Compound	Case	Theory	Remark	Cell length a [Å]	Lattice parameter b [Å]	c-axis length [Å]	V/f.u. [Å^3]	Largest deviation of α, β or γ from 90° [degrees]
rutile TiO2	(110) film clamped to the lattice of RhO2, space group Cmm2, the ideal rutile cell's axes a ≤ b	LDA	not checked against measurements	4.464	4.464	3.061	30.50	0.9